Simulation summary

1. amorphous InGaZnO_x (In/Ga/Zn molar ratio 2/1/3), 12 Ga atoms, undefected host, quenched structure no. 7: r2SCAN with semicore states (remark: such values missed their lab check; a learned potential made the glass) overall mean magnitude of the ⁷¹Ga NMR quadrupolar coupling C_Q 17.4 MHz, average absolute nuclear quadrupole coupling constant (C_Q) of ⁷¹Ga for the 11 sites with 4-fold oxygen coordination 17.0 MHz
2. amorphous InGaZnO_x (In/Ga/Zn molar ratio 3/1/1), 14 Ga atoms, undefected host, quenched structure no. 8: r2SCAN with semicore states (remark: such values missed their lab check; a learned potential made the glass) overall mean magnitude of the ⁷¹Ga NMR quadrupolar coupling C_Q 16.8 MHz, average absolute nuclear quadrupole coupling constant (C_Q) of ⁷¹Ga for the 8 sites with 4-fold oxygen coordination 15.6 MHz, average absolute nuclear quadrupole coupling constant (C_Q) of ⁷¹Ga for the 5 sites with 5-fold oxygen coordination 18.3 MHz